harmonic transition-state theory on rev-vdW-DF2 gives the reaction Ru(Me-amd)2(CO)2* → Ru(CH3NC(CH2)NCH3)(Me-amd)(CO)2* + H* on Ru(10-11) (Me-amd: N,N'-dimethylacetamidinate) (remark: this method missed its lab check on barriers) a log10(k$_{1}$/s⁻¹), forward step, T = 200 °C of 11.3, a log10(k$_{1}$/s⁻¹), forward step, T = 300 °C of 11.6, a log10(k$_{1}$/s⁻¹), forward step, T = 400 °C of 11.9, a log10 k$_{b}$ (s⁻¹ per site, unit coverages) at 300 °C of 6.9 and a log10 of the reactive uptake coefficient per gas-surface collision at T = 300 °C of 0.0.
harmonic transition-state theory on optB88-vdW//rev-vdW-DF2 gives the H-transfer step from adsorbed CH3N(C)CH2CNCH to the Ni(111) surface, CH3N(C)CH2CNCH* → CH3N(C)CH2CNC* + H* (remark: the same calculation in rev-vdW-DF2 missed its lab check on barriers) a log10(k$_{1}$/s⁻¹), forward step, T = 200 °C of 8.2, a log10(k$_{1}$/s⁻¹), forward step, T = 300 °C of 9.1, a log10(k$_{1}$/s⁻¹), forward step, T = 400 °C of 9.7 and a log10 k$_{b}$ (s⁻¹ per site, unit coverages) at 300 °C of 7.0.
harmonic transition-state theory on r2SCAN+rVV10//rev-vdW-DF2 gives Co–ligand bond scission in Co(CH$_{3}$CH(CH$_{3}$)NC(CH$_{2}$)NCH(CH$_{3}$)CH$_{3}$)* forming Co* and CH$_{3}$CH(CH$_{3}$)NC(CH$_{2}$)NCH(CH$_{3}$)CH$_{3}$* on CoSi$_{2}$(111) with Si termination (remark: the same calculation in rev-vdW-DF2 missed its lab check on barriers; the saddle has no imaginary mode on a rigid slab; DFT didn't follow the whole path; the saddle is mainly another motion than the bond's breaking) a log10(k$_{1}$/s⁻¹), forward step, T = 200 °C of -2.5, a log10(k$_{1}$/s⁻¹), forward step, T = 300 °C of 0.2, a log10(k$_{1}$/s⁻¹), forward step, T = 400 °C of 2.2 and a log10 k$_{b}$ (s⁻¹ per site, unit coverages) at 300 °C of -1.8.
harmonic transition-state theory on r2SCAN+rVV10//rev-vdW-DF2 gives the surface step SiIOC(CH$_{3}$)(CHC(CH$_{3}$)(O))* → SiOC(CH$_{3}$)(CHC(CH$_{3}$)(O))* + I* on the Si-terminated NiSi$_{2}$(111) surface (remark: the same calculation in rev-vdW-DF2 missed its lab check on barriers; close to its periodic image, so may depend on the cell's size) a log10(k$_{1}$/s⁻¹), forward step, T = 200 °C of 9.0, a log10(k$_{1}$/s⁻¹), forward step, T = 300 °C of 9.6, a log10(k$_{1}$/s⁻¹), forward step, T = 400 °C of 10.0 and a log10 k$_{b}$ (s⁻¹ per site, unit coverages) at 300 °C of 9.4.
harmonic transition-state theory on rev-vdW-DF2 predicts that I atom transfer from adsorbed AlBrI$_{2}$ to the Al-terminated Al$_{3}$Ta(110) surface, leaving AlBrI* (remark: this method missed its lab check on barriers) has a log10(k$_{1}$/s⁻¹), forward step, T = 200 °C of 8.7, a log10(k$_{1}$/s⁻¹), forward step, T = 300 °C of 9.3, a log10(k$_{1}$/s⁻¹), forward step, T = 400 °C of 9.8, a log10 k$_{b}$ (s⁻¹ per site, unit coverages) at 300 °C of 11.5 and a log10 of the reactive uptake coefficient per gas-surface collision at T = 300 °C of 0.0.
harmonic transition-state theory on rev-vdW-DF2 predicts that SiClOC(CH$_{3}$)(CHC(CH$_{3}$)(O))(a) fragmentation to acac(a) + SiCl(a) on (011)-oriented, Si-terminated RhSi (MnP type, axes chosen so that b < a < c) (acac: acetylacetonate) (remark: this method missed its lab check on barriers) has a log10(k$_{1}$/s⁻¹), forward step, T = 200 °C of 0.5, a log10(k$_{1}$/s⁻¹), forward step, T = 300 °C of 3.0, a log10(k$_{1}$/s⁻¹), forward step, T = 400 °C of 4.8 and a log10 k$_{b}$ (s⁻¹ per site, unit coverages) at 300 °C of 10.8.
harmonic transition-state theory on rev-vdW-DF2 predicts that the reaction Ta(N(CH3)2)2(NH)* → Ta(N(CH3)2)2N* + H* on N-terminated ε-TaN(10-11) (remark: this method missed its lab check on barriers) has a log10(k$_{1}$/s⁻¹), forward step, T = 200 °C of 4.6, a log10(k$_{1}$/s⁻¹), forward step, T = 300 °C of 6.0, a log10(k$_{1}$/s⁻¹), forward step, T = 400 °C of 7.1 and a log10 k$_{b}$ (s⁻¹ per site, unit coverages) at 300 °C of -1.6.
harmonic transition-state theory on optB88-vdW//rev-vdW-DF2 gives the reaction cyclo[C(CHCH3)CHCH(O)CHCHCH]* + O* → cyclo[C(CHCH2)CHCH(O)CHCHCH]* + OH* on Mo(111) (remark: the same calculation in rev-vdW-DF2 missed its lab check on barriers) a log10 of the site-normalized forward rate constant in s⁻¹ at unit coverages, 200 °C of 4.2, a log10 of the site-normalized forward rate constant in s⁻¹ at unit coverages, 300 °C of 5.7, a log10 of the site-normalized forward rate constant in s⁻¹ at unit coverages, 400 °C of 6.8 and a log10 k$_{b}$ (s⁻¹ per site, unit coverages) at 300 °C of 7.5.
harmonic transition-state theory on rev-vdW-DF2 gives Si$_{2}$H$_{6}$* + F* → SiH$_{3}$SiH$_{2}$* + HF* on Si-terminated NbSi$_{2}$(10$\bar{1}$2) (remark: this method missed its lab check on barriers) a log10 of the site-normalized forward rate constant in s⁻¹ at unit coverages, 200 °C of -1.7, a log10 of the site-normalized forward rate constant in s⁻¹ at unit coverages, 300 °C of 1.0, a log10 of the site-normalized forward rate constant in s⁻¹ at unit coverages, 400 °C of 2.9 and a log10 k$_{b}$ (s⁻¹ per site, unit coverages) at 300 °C of 4.8.
harmonic transition-state theory on RPBE//rev-vdW-DF2 gives the reaction CH3OH* → CH3O* + H* on Rh(111) precovered with 3.0 CH2CHCH2 per nm² (1.01 nm² cell) (remark: the reactant is unbound in this method, so this means little) a log10(k$_{1}$/s⁻¹), forward step, T = 200 °C of 2.8, a log10(k$_{1}$/s⁻¹), forward step, T = 300 °C of 4.3 and a log10(k$_{1}$/s⁻¹), forward step, T = 400 °C of 5.3.
harmonic transition-state theory on r2SCAN+rVV10//rev-vdW-DF2 gives the reaction SiH$_{3}$Cl* → SiH$_{3}$* + Cl* on Ru/Si-terminated CsCl-type RuSi(110) (remark: the same calculation in rev-vdW-DF2 missed its lab check on barriers; the saddle has no imaginary mode on a rigid slab; it probably has a faster way to split) a log10(k$_{1}$/s⁻¹), forward step, T = 200 °C of 3.9, a log10(k$_{1}$/s⁻¹), forward step, T = 300 °C of 5.5, a log10(k$_{1}$/s⁻¹), forward step, T = 400 °C of 6.6, a log10 k$_{b}$ (s⁻¹ per site, unit coverages) at 300 °C of 8.9 and a log10 of the reactive uptake coefficient per gas-surface collision at T = 300 °C of 0.0.
harmonic transition-state theory on optB88-vdW//rev-vdW-DF2 gives cyclo[CCHCH(O)CH$_{2}$CH$_{2}$CH]* → cyclo[CCCH$_{2}$CH$_{2}$CH(O)CH]* + H* on W(110) (remark: the same calculation in rev-vdW-DF2 missed its lab check on barriers) a log10(k$_{1}$/s⁻¹), forward step, T = 200 °C of 10.3, a log10(k$_{1}$/s⁻¹), forward step, T = 300 °C of 10.8, a log10(k$_{1}$/s⁻¹), forward step, T = 400 °C of 11.2 and a log10 k$_{b}$ (s⁻¹ per site, unit coverages) at 300 °C of 2.5.
harmonic transition-state theory on optB88-vdW//rev-vdW-DF2 predicts that the reaction Ti(CH3CH(CH3)O)3(NH)* → Ti(CH3CH(CH3)OH)(CH3CH(CH3)O)2N* on N/Ti-terminated TiN(100) (remark: the same calculation in rev-vdW-DF2 missed its lab check on barriers; no saddle, and the path may rise further) has a log10(k$_{1}$/s⁻¹), forward step, T = 200 °C of -5.5, a log10(k$_{1}$/s⁻¹), forward step, T = 300 °C of -2.4, a log10(k$_{1}$/s⁻¹), forward step, T = 400 °C of -0.3 and a log10 k$_{b}$(300 °C) in s⁻¹, backward reaction of 11.4.
harmonic transition-state theory on RPBE//rev-vdW-DF2 gives the reaction Ti(N(CH3)2)2Cl2* → Ti(N(CH3)2)2Cl* + Cl* on Si-terminated C54-TiSi2(111) (remark: the reactant is unbound in this method, so this means little) a log10(k$_{1}$/s⁻¹), forward step, T = 200 °C of 3.5, a log10(k$_{1}$/s⁻¹), forward step, T = 300 °C of 5.1 and a log10(k$_{1}$/s⁻¹), forward step, T = 400 °C of 6.3.
harmonic transition-state theory on optB88-vdW//rev-vdW-DF2 predicts that the reaction Rh(acac)* + H* → Rh* + Hacac* on Al/Rh-terminated RhAl(110) (Hacac: acetylacetone (enol), acac: acetylacetonate) (remark: the same calculation in rev-vdW-DF2 missed its lab check on barriers; a much lower path may exist; an earlier saddle may be higher) has a log10 of the site-normalized forward rate constant in s⁻¹ at unit coverages, 200 °C of -3.5, a log10 of the site-normalized forward rate constant in s⁻¹ at unit coverages, 300 °C of -0.4, a log10 of the site-normalized forward rate constant in s⁻¹ at unit coverages, 400 °C of 1.8 and a log10 k$_{b}$ (s⁻¹ per site, unit coverages) at 300 °C of 10.0.
harmonic transition-state theory on optB88-vdW//rev-vdW-DF2 gives the reaction RuH2(PF3)* → RuH2* + PF3* on Al-terminated RuAl(100) (remark: the same calculation in rev-vdW-DF2 missed its lab check on barriers) a log10(k$_{1}$/s⁻¹), forward step, T = 200 °C of -3.4, a log10(k$_{1}$/s⁻¹), forward step, T = 300 °C of -0.4 and a log10(k$_{1}$/s⁻¹), forward step, T = 400 °C of 1.7.